Calculated properties

According to harmonic transition-state theory on r2SCAN+rVV10//rev-vdW-DF2, the reaction CH3Cl* → CH3* + Cl* on Sc/Si-terminated ScSi(010) (axes c < a < b) (remark: the same calculation in rev-vdW-DF2 missed its lab check on barriers; the program warned about an electronic state) has a log₁₀ of the forward rate constant k<sub>f</sub> (s⁻¹) at 200 °C of 11.1, a log₁₀ of the forward rate constant k<sub>f</sub> (s⁻¹) at 300 °C of 11.3, a log₁₀ of the forward rate constant k<sub>f</sub> (s⁻¹) at 400 °C of 11.5 and a log10 of the reverse rate constant in s⁻¹ at 300 °C, per site at unit coverages of -13.9.